{"compound": "freestanding (110)-oriented tetragonal HfO2 (P42/nmc) thin film with a thickness of 6 cation layers", "system": "orientation given for a 3.6 × 3.6 × 5.2 Å bulk cell, each surface carrying 2 adsorbed NH3 per 26 Å²", "method": "r2SCAN on r2SCAN+rVV10 geometries", "remark": "not checked against measurements; the film left that phase as it relaxed, and what it became depends on the search; the phase may yet survive in DFT", "excess energy per surface area (mean of both faces, relative to the crystal and free NH3 at 0 K) [J/m²]": 0.288, "energy relative to the bulk monoclinic (P21/c) phase and free NH3 at 0 K [meV per cation]": 225.4}